Calculated properties

DFT-PBEsol gives the (001) surface of FeF2 (Pbcn) (9.8 Å film) (remark: not the ground state) an EA of 4.73 eV. DFT-PBEsol predicts that VNb$_{2}$N$_{3}$ (R32) has a near-Fermi-level density of states (DOS, window half-width ≈ 0.4 eV) of 0.192 states/eV per atom. DFT (LDA) gives Cu$_{6}$Ba$_{3}$Si$_{2}$Ge (C2/m) (remark: doubtful: it includes the strain energy of another functional's geometry) an alloy formation enthalpy from the R-3m parent compounds BaCu$_{2}$Si and BaCu$_{2}$Ge of 0.317 meV per atom. hybrid DFT (HSE06) gives NbAgCs$_{2}$S$_{4}$(010) surface (Fddd) (10.6 Å slab) an ionization potential (IP) of 5.27 eV. DFT (r2SCAN) gives a neutral selenium vacancy (site 3 of 3) in ZnCd$_{3}$SSe$_{3}$ (Pm) (supercell of 32 atoms) an average outward breathing displacement of the defect's nearest neighbours of -0.314 Å and a largest displacement of a host atom of 0.734 Å. DFT-PBEsol gives a neutral strontium vacancy in Sn$_{4}$InSr (Immm) (supercell of 24 atoms) a near-Fermi-level density of states (DOS, window half-width ≈ 0.4 eV) of 0.472 states/eV per atom. HISS gives Al$_{2}$PdPtBa(110) surface (Cmme) (6.7 Å slab) a computed energy band gap of 0.00 eV. DFT (r2SCAN) gives the TlCO2H (001) surface (Pnna) (5.8 Å film) an EA of 3.50 eV. DFT-PBEsol gives a substitutional tin impurity at the germanium site in PdZrGe (Pnma) (on 1 of 8 sublattice sites) a computed energy separation between the highest filled and lowest empty states of 0.000 eV. DFT-PBEsol predicts that a substitutional silicon impurity at the germanium site (next to 3 Pd) in CuPdLa$_{2}$Ge$_{2}$ (P-6m2) (with 12.5% silicon) (remark: doubtful) has a near-Fermi-level density of states (DOS, window half-width ≈ 0.4 eV) of 0.653 states/eV per atom. PET-MAD-S 1.6 (machine-learned potential) gives a substitutional selenium impurity at the sulfur site (next to 2 Mo and 1 Zr) in MoWZr$_{2}$S$_{8}$ (Pmm2) (on 1 of 16 sublattice sites) (remark: doubtful: it includes the strain energy of another functional's geometry) an energy of substitution of 0.27 eV. DFT (r2SCAN) gives a neutral hafnium-on-aluminum antisite defect in Hf3PdNiAuAl3 (P3) (27-atom cell) an average outward breathing displacement of the defect's nearest neighbours of 0.053 Å and a largest displacement of a host atom of 0.099 Å. DFT (r2SCAN) predicts that a substitutional bismuth impurity at the vanadium site (site 1 of 3) in V$_{3}$HfO$_{8}$ (Pmmm) (on 1 of 9 sublattice sites) has a lattice parameter a of 3.071 Å, a b of 6.542 Å, a lattice parameter c of 6.538 Å, an average bond length at the dopant site (6 nearest neighbors) of 2.224 Å and a volumetric strain based on volume per atom of 4.066 %. WC gives the (010) surface of Sr2Bi2O2Te3 (C2/m) (4.2 Å film) an EA of 3.21 eV. SevenNet-0 (machine-learned potential) gives Ni$_{4}$La$_{3}$Si$_{2}$ (C2/m) a G$_{H}$ of 17.03 GPa, a Hill-averaged Young's modulus of 46.99 GPa, a Poisson's ratio (Voigt–Reuss–Hill average) of 0.379, a v$_{L}$ (polycrystal) of 3.634 km/s, a transverse wave speed c$_{T}$ in a polycrystalline solid of 1.603 km/s and a θ$_{D}$ from elastic constants of 199.5 K. hybrid DFT (HSE06) predicts that InAs has a computed widest gap in the density of states around E$_{F}$ of 0.378 eV and a computed energy separation between the highest filled and lowest empty states of 0.378 eV. As measured, it has a band gap of 0.35 eV (zincblende, 300 K).